Calculated properties

When AlHI₂* → AlI₂* + H* on Al/Co-terminated CoAl(110) is calculated with optB88-vdW//rev-vdW-DF2 (remark: this method puts whole depositions too far uphill; an adsorbate has partly split; a bond is so stretched that an adsorbate may be little more than its pieces), the reaction energy (each species adsorbed separately) is -0.44 eV.
We ran HSE06-D3(BJ)//r2SCAN+rVV10 with a ωB97M-V cluster correction on the etch step (*O)(*Si)(*SiCl)SiCl + Cl2(g) → (*O)(*Si)SiCl2 + *SiCl2 (Cl2 breaking the Si-Si dimer bond; O inserted in one of its back bonds) on Si(100)-(2×1), with one Cl on each dimer atom (1.18 nm² cell) (remark: not checked against measurements; the molecule's second half may instead land elsewhere or escape) and found that its reaction energy (from the separated reactants to the product) is -2.47 eV.
When the reaction N2H4* + Br* → NH2NH* + HBr* on Mo(110) is calculated with optB88-vdW//rev-vdW-DF2 (remark: not checked against measurements), the reaction energy (each species adsorbed separately) is 1.31 eV.
When the reaction Ru(tmm)(CO)3 → Ru(tmm)(CO)2* + CO (Ru(tmm)(CO)3 = tricarbonyl(trimethylenemethane)ruthenium) at a full inhibitor layer of butanoic acid (bound by nPrCOOH + OH* → C4H7O2* + H2O; 3.4 per nm²), less one molecule per cell, on amorphous SiO₂ surface bearing 4.1 OH groups per nm² (simulation cell cross-section 1.45 nm²) is calculated with optB88-vdW//r2SCAN+rVV10 (remark: not checked against measurements; one patch of a glass that a learned potential made; the slab has a lower form), the reaction energy (from the separated reactants to the adsorbed products) is 0.56 eV and the reaction energy (from the separated reactants to the separated products) is 0.75 eV.
We ran optB88-vdW//rev-vdW-DF2 on the reaction CCHCHCHCHCC* + O* → CCHCHCCHCC* + OH* on Ru(10-15) (remark: not checked against measurements) and found that its reaction energy (each species adsorbed separately) is 0.09 eV.
When the bond scission of adsorbed CH₃CH₂OH that gives CH₃CH₂O* and H* on copper (111) is calculated with RPBE//rev-vdW-DF2 (remark: not checked against measurements), the reaction energy (each species adsorbed separately) is 0.19 eV.
When the reaction AlClF* → AlCl* + F* on Al/Ni-terminated NiAl(110) is calculated with optB88-vdW//rev-vdW-DF2 (remark: this method puts whole depositions too far uphill), the reaction energy (each species adsorbed separately) is 0.77 eV.
When the reaction Sn (second layer) + Si (top layer) → Sn (top layer) + Si (second layer) (direct exchange between the top two layers; the two bonded atoms swap places directly, with no adatom or vacancy to help) on Cl-covered Si(001)-2×1, strained by −1.5% in its plane (2.29 nm² cell) is calculated with HSE06-D3(BJ)//r2SCAN+rVV10 (remark: not checked against measurements), the reaction energy is -0.02 eV.
We ran rev-vdW-DF2 on r2SCAN+rVV10 geometries on the reaction Si-C + H2O → Si-OH + H-C of one molecule with one Si-C bond in organosilicate glass (SiCOH) with CH2 as a quarter of its bridges (modelled as Si32C16O48H32) (mean over 3 typical bonds) (remark: the same calculation in r2SCAN+rVV10 missed its lab check on reaction energies; the glass is a bond-switching model) and found that its reaction energy (from the free gas and the empty glass, negative if favourable) is -0.24 eV.
When the reaction Ti(CH3CH(CH3)O)3(CH3C(CH3)O)* → Ti(CH3CH(CH3)O)3* + CH3C(CH3)O* on Al-terminated γ-TiAl(110) is calculated with rev-vdW-DF2 (remark: this method puts whole depositions too far uphill), the reaction energy (each species adsorbed separately) is 0.07 eV.
When the reaction CH3CH2OH* → CH3CHOH* + H* on Rh(111) precovered with 6.0 Cl per nm² (1.01 nm² cell) is calculated with RPBE//rev-vdW-DF2 (remark: not checked against measurements), the reaction energy (each species adsorbed separately) is 0.70 eV.
We ran HSE06-D3(BJ)//r2SCAN+rVV10 on the reaction [C6H5S]* + Hf(NMe2)4 → NMe2* + [C6H5S]Hf(NMe2)3 (Hf(NMe2)4 = tetrakis(dimethylamido)hafnium) at a full inhibitor layer of benzenethiol (bound by PhSH + OH* → C6H5S* + H2O; 4.2 per nm²), less one molecule per cell, on amorphous HfO₂ surface bearing 6.7 OH groups per nm² (simulation cell cross-section 1.19 nm²) (remark: not checked against measurements; one patch of a glass that a learned potential made) and found that its reaction energy (from the separated reactants to the adsorbed products) is -0.73 eV.
When the reaction MoF6 → MoF5* + F* (opening one of the surface's Si-N bonds) on a-Si₃N₄ with 4.3 NH₂/nm² and 4.3 NH/nm² (simulation cell cross-section 1.16 nm²) is calculated with HSE06-D3(BJ)//r2SCAN+rVV10 (remark: not checked against measurements; its edge-sharing tetrahedra may be unusually reactive; one patch of a glass that a learned potential made; the slab has a lower form), the reaction energy (from the separated reactants to the adsorbed products) is -1.87 eV.
We ran optB88-vdW//rev-vdW-DF2 on CH₃OH* → CH₃* + OH* on hex. MoSi₂(10-11) (Si-term.) (remark: not checked against measurements) and found that its reaction energy (each species adsorbed separately) is -1.76 eV.
We ran RPBE//rev-vdW-DF2 on the bond scission of adsorbed IrH(CO) that gives Ir(CO)* and H* on iridium (111) (remark: this method puts whole depositions too far uphill) and found that its reaction energy (each species adsorbed separately) is 0.13 eV.
We ran optB88-vdW//rev-vdW-DF2 on the reaction C2H2* → 2 CH* on Co(0001) (remark: not checked against measurements) and found that its reaction energy (each species adsorbed separately) is 0.42 eV.
When the reaction CH2C(CH)C(CH2)CH2* → CH2C(C)C(CH2)CH2* + H* on Al-terminated RuAl(100) is calculated with optB88-vdW//rev-vdW-DF2 (remark: not checked against measurements), the reaction energy (each species adsorbed separately) is 0.72 eV.
When the reaction Ta(NH2)F* → Ta(NH)F* + H* on N-terminated ε-TaN(10-11) is calculated with optB88-vdW//rev-vdW-DF2 (remark: this method puts whole depositions too far uphill), the reaction energy (each species adsorbed separately) is -0.98 eV.
When the reaction TiI4* + H* → TiI3* + HI* on N/Ti-terminated TiN(100) is calculated with optB88-vdW//rev-vdW-DF2 (remark: this method puts whole depositions too far uphill; an adsorbed state has a lower form, perhaps behind a barrier), the reaction energy (each species adsorbed separately) is 0.01 eV.
We ran optB88-vdW//rev-vdW-DF2 on the reaction RhF₆* + AlI₃* → RhF₅* + AlFI₃* on the Al/Rh-terminated RhAl(110) surface (remark: this method puts whole depositions too far uphill; an adsorbate has partly split) and found that its reaction energy (each species adsorbed separately) is -4.52 eV.
We ran optB88-vdW//rev-vdW-DF2 on the reaction Al(hfac)Cl* → Al(hfac)* + Cl* on Al-terminated θ-CuAl2(001) (hfac: hexafluoroacetylacetonate) (remark: this method puts whole depositions too far uphill) and found that its reaction energy (each species adsorbed separately) is 0.75 eV.
When HCN* → CN* + H* on Al/Sc-terminated Al₃Sc(111) is calculated with RPBE//rev-vdW-DF2 (remark: not checked against measurements; the surface itself rearranges), the reaction energy (each species adsorbed separately) is 0.12 eV.
When the reaction cyclo[CH(SiH3)CHCHCHCH]* → cyclo[CH(SiH2)CHCHCHCH]* + H* on Si-terminated Mo3Si(110) is calculated with r2SCAN+rVV10//rev-vdW-DF2 (remark: not checked against measurements), the reaction energy (each species adsorbed separately) is 0.20 eV.
When the reaction SiHCl* → SiCl* + H* on Ni/Si-terminated NiSi(111) is calculated with rev-vdW-DF2 (remark: not checked against measurements), the reaction energy (each species adsorbed separately) is -0.83 eV.